At the PET-OMAD-S (machine-learned potential) level, a Ru_Si center (site 2 of 2) in silicon(IV) selenide (space group P2_1/c, no. 14) (1/8 substitution) (remark: doubtful: it includes the strain energy of another functional's geometry) shows a substitution energy of 2.08 eV.

According to r2SCAN+rVV10, a Ni_Ag center in CdAgLaP2 (space group P3m1, no. 156) (1/9 substitution) has a substitution energy of 0.38 eV.

According to PBEsol+D3, an As_S center in LuLiS2 (space group R-3m, no. 166) (1/14 substitution) (remark: doubtful: it includes the strain energy of another functional's geometry) has a substitution energy of 3.53 eV.

At the PBEsol level, a Sb_Te center (next to 3 Cd and 1 Mg) in ordered Mg0.25Cd0.75S0.75Te0.25 (space group Cm, no. 8) (1/4 substitution) shows a substitution energy of 1.54 eV.